DFT (PBEsol) run on MoN in P6_3/mmc, hexagonal, under biaxial strain of +2.4% in the (10-10) plane finished: wavenumber of the lowest-lying optical phonon at the Brillouin zone centre (negative if imaginary) = 97.39 cm⁻¹
PET-OMat-S (machine-learned potential) run on Al4AsP2Sb in P3m1, trigonal finished: wavenumber of the lowest-lying optical phonon at the Brillouin zone centre (negative if imaginary) = 49.96 cm⁻¹, average lattice thermal conductivity at 300 K = 24.20 W m⁻¹ K⁻¹, κph(300 K) perpendicular to the c axis = 29.51 W m⁻¹ K⁻¹, lattice contribution to the c-axis thermal conductivity at 300 K = 13.56 W m⁻¹ K⁻¹, mean phonon thermal conductivity κph at 300 K, excluding phonon-isotope scattering = 24.36 W m⁻¹ K⁻¹
BEEF-vdW run on 3R-MoS2 in R3m, -1.5% uniaxial strain along [11-20] finished: wavenumber of the lowest-lying optical phonon at the Brillouin zone centre (negative if imaginary) = 274.0 cm⁻¹
DFT-LDA run on In3AlSbAs3 in Pmm2 finished: wavenumber of the lowest-lying optical phonon at the Brillouin zone centre (negative if imaginary) = 49.43 cm⁻¹
r2SCAN+rVV10 run on CrF6 in R-3, at 1 GPa finished: wavenumber of the lowest-lying optical phonon at the Brillouin zone centre (negative if imaginary) = 118.1 cm⁻¹
DFT (PBEsol) run on Ta2V3CN4 in P3m1 finished: wavenumber of the lowest-lying optical phonon at the Brillouin zone centre (negative if imaginary) = 112.9 cm⁻¹, basal-plane resistivity due to electron-phonon scattering at 300 K = 23.18 μΩ-cm, phonon-limited electrical resistivity ρc at 300 K = 203.7 μΩ-cm, electron-phonon interaction constant lambda = 0.248, electronic MFP λe (T = 300 K) = 5.881 nm
DFT (r2SCAN) run on LaY2Cu in P4mm finished: wavenumber of the lowest-lying optical phonon at the Brillouin zone centre (negative if imaginary) = 66.07 cm⁻¹
hybrid DFT (HSE06) run on Cl6Cs2Zr in P-3m1, trigonal, +1.5% axial strain along [1-100] at fixed cross-section finished: wavenumber of the lowest-lying optical phonon at the Brillouin zone centre (negative if imaginary) = 33.90 cm⁻¹
DFT (PBEsol) run on CuRh2Ta in P4/mmm, tetragonal finished: wavenumber of the lowest-lying optical phonon at the Brillouin zone centre (negative if imaginary) = 126.9 cm⁻¹, basal-plane resistivity due to electron-phonon scattering at 300 K = 8.829 μΩ-cm, phonon-limited electrical resistivity ρc at 300 K = 9.230 μΩ-cm, electron-phonon interaction constant lambda = 0.094, electronic MFP λe (T = 300 K) = 36.91 nm
DFT (r2SCAN) run on BiO3Sc in Cc, monoclinic, under biaxial strain of +1.5% in the (100) plane finished: wavenumber of the lowest-lying optical phonon at the Brillouin zone centre (negative if imaginary) = 51.24 cm⁻¹, average ε∞ = 5.183, directionally averaged long-wavelength refractive index = 2.277
DFT (r2SCAN) run on AsBi2Ga4Sb in P3m1, trigonal finished: wavenumber of the lowest-lying optical phonon at the Brillouin zone centre (negative if imaginary) = 27.43 cm⁻¹
DFT (PBEsol) run on Ag2HgSe4Si in I-42m, tetragonal, strained +6.75% in shear between [110] and [001] finished: wavenumber of the lowest-lying optical phonon at the Brillouin zone centre (negative if imaginary) = 14.83 cm⁻¹